First-principles data

Zn5CdSSe5 in P3m1, no. 156, -0.8% uniaxial strain along [11-20]
functional: PBEsol
electron effective mass: 0.10 m_e

BiTeF in P3m1, no. 156
functional: TASK
electron effective mass: 0.18 m_e

MoS3 in Pnma
functional: r2SCAN+rVV10
electron effective mass: 1.19 m_e

6H-SiC in P63mc, +5.4% shear strain between [11-20] and [1-100]
functional: TM
remark: doubtful: the result may have an error that comes from the set-up or the analysis
electron effective mass: 0.41 m_e
experiment: unstrained SiC (6H, P63mc): electron mass = 0.69 m_e

C6H5NO3 in P21/m, at 4 GPa
functional: HSE06+D3
electron effective mass: 1.62 m_e

Ge2Bi2Se5, 2D sheet, +1% biaxial strain in its plane
functional: HSE06
remark: doubtful: the cell may not be fully relaxed
electron effective mass: 0.13 m_e

ordered LiLuPdSn0.5Si0.5 in R3m, no. 160
functional: HSE06
electron effective mass: 0.35 m_e

Hf2TiSiO8 in P2/m, at 3 GPa
functional: MS-B86bl
remark: doubtful
electron effective mass: 1.29 m_e

TlScO2 in Ima2
functional: r²SCAN
electron effective mass: 0.56 m_e

HAlSO5 in C2/c
functional: PBEsol+D3(BJ)
electron effective mass: 0.50 m_e

InLaGeN2O2 in P3m1, no. 156
functional: MS-PBEl
electron effective mass: 0.36 m_e

NiB2SiO6 in R-3, no. 148
functional: PBEsol
remark: doubtful
electron effective mass: 3.22 m_e